According to PBEsol, Si5GeSn4 [R3m] has a heat of formation of 0.11 eV per atom.

According to PBEsol, cubic NaAg3TiTe4 [P-43m] has a heat of formation of -0.40 eV per atom.

At the RPA@r2SCAN level, trigonal Ca2PbO3 [P-3m1] (remark: doubtful: it includes the strain energy of another functional's geometry) shows a heat of formation of -2.48 eV per atom.

According to TM, monoclinic ordered Cd2SnS1.5Se1.5 [Cm] (remark: doubtful: it includes the strain energy of another functional's geometry) has a heat of formation of -0.52 eV per atom.

According to PET-OMat-S (machine-learned potential), orthorhombic WCrNi6 [Pmm2] has a heat of formation of -0.06 eV per atom.

According to HSE06, monoclinic Zr2Au4Zn3 [C2/m] has a heat of formation of -0.40 eV per atom.

According to HSE06, trigonal ordered W0.5Mo0.5Se0.25Te1.75 [P3m1] (remark: doubtful: it includes the strain energy of another functional's geometry) has a heat of formation of -0.26 eV per atom.

At the SCAN level, tetragonal ordered BaZr0.5Hf0.5O3 [P4/mmm] shows a heat of formation of -3.73 eV per atom.

At the HSE06 level, CsIBr6 [P-1] (remark: doubtful: it includes the strain energy of another functional's geometry) shows a heat of formation of -0.61 eV per atom.

At the LDA level, monoclinic SnMoS3Se [C2/m] (remark: doubtful: it includes the strain energy of another functional's geometry) shows a heat of formation of -0.48 eV per atom.

At the r2SCAN level, orthorhombic CdAlBr5 [Immm] shows a heat of formation of -1.06 eV per atom.

At the r2SCAN level, cubic HfPdFeGa [F-43m] (remark: not the ground state) shows a heat of formation of -0.40 eV per atom.

According to MS0, hexagonal SrPdTl [P-62m] has a heat of formation of -0.58 eV per atom.

According to mBEEF, rhombohedral Mg2CdHg4Te7 [R3m] (remark: doubtful: it includes the strain energy of another functional's geometry) has a heat of formation of -0.52 eV per atom.

At the HSE06 level, rhombohedral ordered SnHgSe0.5Te1.5 [R-3m] (remark: doubtful: it includes the strain energy of another functional's geometry) shows a heat of formation of -0.17 eV per atom.

At the r2SCAN level, TaRh3Co3Al [Amm2] shows a heat of formation of -0.22 eV per atom.

According to HSE06, scheelite-type CaMoO4 has a heat of formation of -2.59 eV per atom. As measured, CaMoO4 (I41/a) has a formation enthalpy of -372.3 kcal/mol (298 K).

At the LAK level, monoclinic In2NbVO8 [P2] shows a heat of formation of -2.45 eV per atom.

At the SevenNet-l3i5 (machine-learned potential) level, tetragonal Cu5Ag4 [I4/m] shows a heat of formation of 0.12 eV per atom.

At the r2SCAN level, tetragonal CaAg6Ga2 [P4/mmm] shows a heat of formation of -0.17 eV per atom.

According to LDA, triclinic SnC2N2S2 [P-1] (remark: doubtful: it includes the strain energy of another functional's geometry) has a heat of formation of 0.11 eV per atom.

According to WC, trigonal In6P3NSb2 [P3m1] (remark: doubtful: it includes the strain energy of another functional's geometry) has a heat of formation of 0.01 eV per atom.

At the PET-OMAD-S (machine-learned potential) level, rhombohedral Au2CuSn4 [R-3m] shows a heat of formation of -0.14 eV per atom.

At the PBEsol level, rhombohedral MgIrZn2O6 [R3] shows a heat of formation of -1.39 eV per atom.

According to r2SCAN, rhombohedral MoCu [R-3m] has a heat of formation of 0.38 eV per atom.

At the PET-OMat-S (machine-learned potential) level, tetragonal LuRh2Ni [P4/mmm] shows a heat of formation of -0.50 eV per atom.

At the HSE06 level, trigonal InMnGaCl6 [P312] (spins ferromagnetic) (remark: doubtful: it includes the strain energy of another functional's geometry) shows a heat of formation of -1.23 eV per atom.

At the PET-OMat-S (machine-learned potential) level, orthorhombic Hf2Ti2N [Cmmm] shows a heat of formation of -0.75 eV per atom.

According to LDA, orthorhombic TiRuSb2O8 [Amm2] (remark: doubtful: it includes the strain energy of another functional's geometry) has a heat of formation of -1.94 eV per atom.

At the PBEsol level, PbLaFeSnO6 [Pc] (remark: not the ground state) shows a heat of formation of -1.92 eV per atom.

At the MACE-MPA-0 (machine-learned potential) level, Cd2HgSe3 [Imm2] shows a heat of formation of -0.50 eV per atom.

At the PBEsol level, Mo4Co3Ir3 [P3m1] shows a heat of formation of 0.09 eV per atom.